monoclinic ZrO2 in P21/c, interstitial Sn, in the lowest form on its migration path by GGA-PBEsol (remark: not checked against measurements) -> algebraically smallest eigenvalue of Pij, the elastic dipole tensor, in the +4 charge state with EF at the valence-band edge (positive if the crystal expands) 3.0 eV, middle of the three eigenvalues of the elastic dipole P, charge state q = +4, Fermi level pinned at the VBM, P > 0 for expansion 18.5 eV, largest elastic dipole eigenvalue at charge +4, Fermi energy at the valence-band maximum (positive if the lattice expands) 32.7 eV
the reaction AlH* → Al* + H* on Al/Co-terminated CoAl(110) by RPBE//rev-vdW-DF2 (remark: this method puts whole depositions too far uphill) -> ΔrE for separately adsorbed species -0.08 eV
In-Ga-Zn oxide (amorphous, 1:3:6 metal atomic ratio), H atom (of a hydroxyl; nearest O at 0.990 and 1.90 Å; its O has Zn at 2.00 Å (which has 4 O), Zn at 2.12 Å (5 O), Zn at 2.19 Å (5 O)) at interstitial H (charge +1; as a hydroxyl; nearest metals Zn at 2.4 Å, Zn at 2.5 Å, Zn at 2.6 Å, Zn at 2.8 Å and Zn at 2.9 Å) by r²SCAN (remark: such values missed their lab check, which had only other elements; a learned potential made the glass; includes a lasting rearrangement of the glass) -> ²H quadrupole coupling C_Q (eQV_zz/h) 0.224 MHz, ηQ 0.01
amorphous ternary oxide containing indium and gallium in a mole ratio of 2 to 1, H atom (neighbours In at 1.91 Å (which has 4 O), In at 1.93 Å (6 O); nearest O at 2.54 and 2.57 Å) at interstitial H (charge -1; as H on metal; nearest metals In at 1.9 Å, In at 1.9 Å, Ga at 2.5 Å, Ga at 2.6 Å and In at 3.2 Å) by r²SCAN (remark: such values missed their lab check, which had only other elements; a learned potential made the glass; usually not the lowest form at this charge; includes a lasting rearrangement of the glass) -> ²H quadrupole coupling C_Q (eQV_zz/h) 0.034 MHz, ηQ 0.75
subsurface H interstitial in NiSi(111) (Ni/Si termination), axes b < a < c, the most weakly bound atom of an adsorbed layer of 10.4 H atoms/nm² (8 per cell), with the others left on the surface, most stable site 2.15 to 4.3 Å deep by rev-vdW-DF2 -> vibrational wavenumber of H in the frozen host (lowest of its three modes) 516 1/cm, H local vibrational mode (LVM) frequency, middle of three, host frozen 977 1/cm, H vib. freq. (fixed host, max. of 3 modes) 1077 1/cm
bare Cu(100) substrate, ordered monolayer of the phosphonic acid C2H7O3P (R-PO(OH)2 → RPO3H* + ½ H2, R = ethyl), molecular coverage 3.94 nm⁻², 1 per periodic cell by BEEF-vdW on rev-vdW-DF2 geometries (remark: not checked against measurements) -> ΔE_rxn per molecule (vs uncoated surface + gas, negative if favourable) -1.32 eV, work function of the surface without the monolayer 4.73 eV
amorphous In-Ga-Zn oxide (In:Ga:Zn = 3:1:1), O atom (bonded to 3 In and 1 Zn; 3.37 Å from the defect) at an O vacancy holding one H (charge +1; as H on metal; the missing O was bonded to 1 In and 3 Zn; nearest metals In at 2.0 Å, Zn at 2.1 Å, Zn at 2.2 Å, Zn at 2.7 Å and Zn at 3.2 Å) by HSE06 on r²SCAN geometries (remark: such values missed their lab check; a learned potential made the glass) -> electric quadrupole coupling constant C_Q of the O-17 nucleus 2.62 MHz
conversion of Ir(acac)3 adsorbed on Ir(111) to surface-bound Ir(CH3C(O)CC(CH3)O)(acac)2 plus one hydrogen adatom, acac: acetylacetonate by harmonic transition-state theory on r²SCAN+rVV10//rev-vdW-DF2 (remark: the same calculation in rev-vdW-DF2 missed its lab check on barriers) -> log10 of the forward rate constant in s⁻¹ at 200 °C 9.6, log10 of the forward rate constant in s⁻¹ at 300 °C 10.3, log10 of the forward rate constant in s⁻¹ at 400 °C 10.8, log10 of the backward rate constant in site⁻¹ s⁻¹ at 300 °C and unit coverages -0.8, log10 of the fraction of gas-phase collisions with the surface that lead to reaction at 300 °C 0.0
dissociative electron attachment to gas-phase Nb(SiH3)F4 producing NbF4⁻ and SiH3 by ωB97M-V//ωB97X-D3(BJ) (remark: not checked against measurements) -> thermodynamic threshold (T = 0 K) 0.09 eV
NMe3 adsorbed on fluorinated monoclinic HfO2(-111), with 18.3 F per nm², adsorbed without dissociation, 0.76/nm² by r²SCAN+rVV10 (remark: the surface is metastable, as it has a lower form; a bond of the surface opens) -> adsorbate net charge from Bader analysis 0.18 e, shift in the local vacuum level above the surface upon adsorption -0.92 eV
Nb in Im-3m, free-standing 1.15 nm thick (111) film, 12 atomic layers, 300 K, current along [10-1] by RPBE on rescaled r²SCAN geometries (remark: not checked against measurements; functionals differ widely on its moments) -> ballistic conductance divided by width (Gb/W) 7.15 G₀/nm, Sharvin conductance per unit cross section GSh/A 0.479 ×10¹⁵ S/m², ballistic conductance per area normalized to the bulk value 0.261, ratio of electrical conductivity to that of the bulk for a common constant relaxation time 0.0967
corundum-type gallium oxide, Si_Ga, charge +1, defect conc. 1E20 cm-3, w/o free-carrier scattering by r²SCAN + T-matrix and Boltzmann transport (remark: this method missed its lab check on dopants that give free carriers; the defect's scattering is probably a little low) -> average rate of phonon scattering by defects at 1.5 THz 0.44 ns⁻¹, average rate of phonon scattering by defects at 2 THz 1.9 ns⁻¹, average rate of phonon scattering by defects at 3 THz 22 ns⁻¹, average rate of phonon scattering by defects at 4 THz 55 ns⁻¹, average rate of phonon scattering by defects at 6 THz 54 ns⁻¹, average rate of phonon scattering by defects at 8 THz 81 ns⁻¹
amorphous Si3N4 with 4.3 NH2 and 4.3 NH per nm², trimethylamine adsorbed, 1.16 nm² cell by r²SCAN+rVV10 (remark: not checked against measurements; one patch of a glass that a learned potential made; the slab has a lower form) -> molecular adsorption energy (negative if bound) -0.56 eV
methylated a-SiO2 representing SiOCH, with surface densities of 2.8 nm⁻² for Si-CH3 and 1.4 nm⁻² for OH, reaction O-H* + MoO2Cl2 → O-MoO2Cl* + HCl at a full inhibitor layer of bis(dimethylamino)dimethylsilane (bound by SiMe2(NMe2)2 + H* → SiC4H12N* + C2H7N; 0.7 per nm²), 1.45 nm² surface unit cell, gas-phase pressure of 10 Pa by transition-state theory on optB88-vdW//r²SCAN+rVV10 (remark: not checked against measurements; one patch of a glass that a learned potential made; the slab may have a lower form; with estimated vibrations) -> base-10 logarithm of the per-site net rate in s⁻¹ at 250 °C, assuming no competing reactions -4.4, base-10 logarithm of the per-site net rate in s⁻¹ at 400 °C, assuming no competing reactions -3.5, base-10 logarithm of the per-site net rate in s⁻¹ at 550 °C, assuming no competing reactions -2.8
InGaZnO4 in a low-density amorphous state at 5.53 g/cm³, O atom (bonded to 1 In and 2 Ga; 2.96 Å from the defect) at interstitial H (charge -1; as a hydroxyl; nearest metals In at 2.5 Å, Ga at 2.5 Å, Ga at 2.6 Å, Zn at 2.6 Å and In at 3.1 Å) by r²SCAN (remark: such values missed their lab check; a learned potential made the glass; metals trap two of the electrons, and in HSE06 such forms are almost never as stable as charge +1; includes a lasting rearrangement of the glass; the sign means little, as η is near 1) -> electric quadrupole coupling constant C_Q of the O-17 nucleus 4.80 MHz, ηQ 0.92
In-Ga-Zn oxide (amorphous, 4:1:1 metal atomic ratio), In atom (bonded to 5 O and 1 H; to 6 O without the defect; 1.96 Å from the defect) at an O vacancy holding one H (charge +1; as H on metal; the missing O was bonded to 3 In and 1 Ga; nearest metals In at 2.2 Å, In at 2.3 Å, Zn at 2.8 Å, In at 2.8 Å and Ga at 3.3 Å) by r²SCAN (remark: such values missed their lab check, which had only other elements; a learned potential made the glass) -> C_Q(¹¹⁵In) 108 MHz, ηQ 0.16
*SiSiSi → *Si2 + *Si over Ru(10-15) by rev-vdW-DF2 (remark: this method missed its lab check; an adsorbate's atoms are at most weakly bonded to each other; the barrier may be too low, as DFT didn't follow the whole path) -> forward activation barrier from the adsorbed reactant 0.99 eV
dissociation of adsorbed SiI2N(CH3)2 into adsorbed N(CH3)2 and SiI2 on the Si-terminated C54 TiSi2(111) surface by harmonic transition-state theory on RPBE//rev-vdW-DF2 -> log10 of the forward rate constant in s⁻¹ at 200 °C 9.1, log10 of the forward rate constant in s⁻¹ at 300 °C 9.9, log10 of the forward rate constant in s⁻¹ at 400 °C 10.5, log10 of the backward rate constant in site⁻¹ s⁻¹ at 300 °C and unit coverages 10.8
In-Ga-Zn oxide (amorphous, 5:1:3 metal atomic ratio), Ga atom (neighbours O at 1.80, 1.84 and 1.91 Å; H at 1.65 Å; nearest metal Zn at 3.15 Å; 1.65 Å from the defect) at an O vacancy holding one H (charge -1; as H on metal; the missing O was bonded to 2 In, 1 Ga and 1 Zn; nearest metals Ga at 2.0 Å, In at 2.2 Å, In at 2.2 Å, Zn at 2.3 Å and In at 3.4 Å) by LAK on r²SCAN geometries (remark: such values missed their lab check; a learned potential made the glass; it may ionize in a larger cell; metals trap two of the electrons, and in HSE06 such forms are almost never as stable as charge +1) -> ⁷¹Ga NMR quadrupolar coupling parameter C_Q -20.3 MHz, ηQ 0.07
AlBr3 adsorbed on Al/Sc-terminated Al3Sc(111) by r²SCAN+rVV10//rev-vdW-DF2 (remark: the same calculation in rev-vdW-DF2 missed its lab check) -> adsorption energy ΔE_ads (exothermic negative) -2.09 eV, formation energy relative to Al(s), HBr(g) and H2(g) -5.21 eV
In-Ga-Zn oxide (amorphous, 2:1:2 metal atomic ratio), O atom (bonded to 4 Zn; to 3 Zn without the defect; 3.45 Å from the defect) at an O vacancy (charge 0; the missing O was bonded to 2 In and 2 Zn; nearest metals In at 2.0 Å, In at 2.2 Å, Zn at 2.6 Å, Zn at 3.1 Å and In at 3.7 Å) by LAK on r²SCAN geometries (remark: such values missed their lab check; a learned potential made the glass; it may ionize in a larger cell) -> electric quadrupole coupling constant C_Q of the O-17 nucleus 3.76 MHz
Al0.25Ga0.75N(0001)–Al2O3 interface structure, O atom (bonded to 3 Al at 1.71 to 1.87 Å; 2.7 Å from the defect's centre; 5.2 Å into the amorphous Al2O3 from the interface at the Ga face (0001) of Al0.25Ga0.75N) at an O vacancy (charge +1; spin moment 1 μB; 3.2 Å into the amorphous Al2O3 from the interface at the N face (000-1) of Al0.25Ga0.75N) in a stack by PBEsol ΔSCF on HSE06 geometries (remark: atoms' shifts narrowly missed their lab check; one small model of the interface; the glass has partly ordered) -> initial-state term of ΔEB(O 1s) relative to the same atom in the defect-free model 0.79 eV, core-hole screening contribution to the O 1s shift with respect to the same atom in the absence of the defect -0.15 eV
Si2N2O in Cmc21, O on N's site, charge +1, atom: Si with 2 O at 1.60 to 1.80 Å and 2 N at 1.69 Å, 1.8 Å from the defect by HSE06 ΔSCF on r²SCAN geometries (remark: such values missed their lab check; the frozen core may make Si's shifts 10 to 20% too large) -> ΔBE(Si 2p) vs. defect-free bulk 1.63 eV
gas-phase dissociative electron attachment e⁻ + InMe2(O2CH) → InMe2⁻ + O2CH by B2GP-PLYP-D3(BJ)//ωB97X-D3(BJ) (remark: not checked against measurements) -> thermodynamic threshold (T = 0 K) 3.59 eV